DD-PBE0 on HSE06 geometries gives the Al-vacancy pair (AlSi–VSi) in elemental silicon (charge 0, spin 1/2, about C2h symmetry, nucleus: Si with 4 Si at 2.36 to 2.39 Å, 4.0 Å from the atom with the most spin, mean of 2 alike) (remark: sensitive to the k-mesh) a net spin on the atom (in its Voronoi cell) of 0.012 electrons.